Computed values

## Pd2SmO4 [I4_1/a, no. 88]
DFT (PBE) results
remark: 4f moments left out
net moment: 0.0 μB/atom

## (CH5N)(C2N2S3) [P1, no. 1]
r2SCAN+D4 results
volume: 15 Å³/atom

## bismuth sesquioxide [Cm, no. 8]
r2SCAN+rVV10 results
density: 8.47 g/cm³
energy above competing phases: 161 meV/atom
cohesive energy: 3.91 eV/atom
expt.: Bi2O3 (P21/c): cohesive energy 3.61 eV per atom (heats of formation); Bi2O3 (monoclinic, P21/c): density 9200 kg/m³

## tetragonal lithium metaborate
an optimally tuned hybrid (PBE-based) results
computed excess of the least direct gap over the band gap, by the optimally tuned hybrid: 0.07 eV
tuned share of exact exchange at short range: 36.0 %
spread of the Wannier function that it's tuned on: 1.82 Å²

## barium monoferrite [I-4, no. 82]
r2SCAN+U results
largest atomic moment: 3.70 μB
magnetisation: 0.00 T
lead of parallel spins over the best other order: -307 meV per magnetic atom
expt.: BaFe2O4 (Cmc21): ordered moment 4.58 μB (for Fe)

## double perovskite FeSr2SbO6 [P2_1/c, no. 14]
r2SCAN+U results
largest atomic moment: 4.01 μB
magnetisation: 0.00 T
lead of parallel spins over the best other order: -42 meV per magnetic atom

## ThCr2Si2-type Co2BaAs2 [I4/mmm, no. 139]
DFT (r2SCAN) results
net moment: 0.0 μB/atom

## copper manganese arsenide [P-62m, no. 189]
DFT (r2SCAN) results
density: 7.07 g/cm³
energy above competing phases: 69 meV/atom
cohesive energy: 3.56 eV/atom
states at Fermi level: 0.09 per eV per atom

## Y2Co3 [Cmce]
DFT (r2SCAN) results
volume: 18 Å³/atom

## KCrVF6 [F-43m]
r2SCAN+U results
net moment: 0.0 μB/atom

## RhTaGe [Pnma, no. 62]
DFT (PBEsol) results
density: 13.12 g/cm³
states at Fermi level: 0.19 per eV per atom

## ZnCN2 [Fdd2]
r2SCAN+rVV10 results
Young's modulus: 70 GPa